Simulation summary

Calculations on GaAl$_{2}$PAs$_{2}$ (P3m1) with PBEsol yield an a-axis lattice constant of 3.960 Å, a lattice parameter c of 9.709 Å, a mass density of 3.835 g/cm³ and an avg. NN distance r$_{NN}$ of 2.407 Å.

With PBEsol, we obtain for Mg$_{2}$MoN$_{2}$Cl (P$\bar{6}$m2) an a-axis lattice constant of 3.061 Å, a lattice parameter c of 9.637 Å, a mass density of 4.418 g/cm³ and an avg. NN distance r$_{NN}$ of 2.168 Å.

With PBE, we obtain for Y$_{2}$RhZn (P4/mmm) (under biaxial strain of -3% in the (001) plane) an a-axis lattice constant of 3.401 Å, a lattice parameter c of 7.266 Å, a mass density of 6.839 g/cm³, an avg. NN distance r$_{NN}$ of 2.987 Å, a shortest bond length from Y to its first coordination sphere of 2.960 Å and a longest Y–neighbour distance in the first coordination sphere of 3.813 Å.

With rev-vdW-DF2, we obtain for T-phase bismuth iron oxide (under 3 GPa) an a-axis lattice constant of 3.699 Å, a lattice parameter c of 4.629 Å, a mass density of 8.201 g/cm³, an avg. NN distance r$_{NN}$ of 1.988 Å, a shortest bond length from O to its first coordination sphere of 1.857 Å and a longest O–neighbour distance in the first coordination sphere of 1.949 Å. Measurements on BiFeO3 (perovskite, R3c) at ambient pressure find a density of 8.331 g/cm³ (from unit-cell volume).